Simulation summary

formula & system & method & remark & harmonic vibrational frequency [1/cm] \\
\hline
α-cristobalite SiO2(101) surface with 4.9 single silanol groups per nm² & band of the bend of OH bonded to Si (mixed with the Si-O stretch of OH bonded to Si; one mode per cell) at the reacting site after the step O-H* + Ir(MeCp)(chd) → O-Ir(chd)* + MeCpH (chd = 1,3-cyclohexadiene), 1.6 nm² surface cell & rev-vdW-DF2 & such values missed their lab check in r2SCAN+rVV10; the product may have lower forms & 864 \\